crystal  symmetry  case  method  remark  theoretical band gap [eV]
In2BiSe  R-3m  -  HSE06  -  0.0
Si3TeO8  C2  on the lattice of TeSe3O8  HSE06  -  4.2
HfAgSi2  P4/nmm  -  HSE06  -  0.0
Na2Sb2SeS3  C2/m  -  evGW0@r²SCAN  -  1.6
In4N2AsSb  P-4m2  -  GAM  -  0.0
CrTa4VB6  P2/m  -  HSE12s  -  0.0
Hf4SnS7Se3  P3m1  -  HSE06+D3  -  1.3
C16H11ClO  P1  -  HSE06+D3(BJ)  -  3.0
Cu2Sn2Te3  P2_1/c  external pressure of 4 GPa  r2SCAN  -  0.0
VFeRhPt  Pmmm  external pressure of 3 GPa  LAK  doubtful  0.0
Ca4Ir2Pt2AlGa  C2  -  PBEsol  -  0.0
SrAu2Zn2  P4/nmm  -  PBEsol+D3(BJ)  -  0.0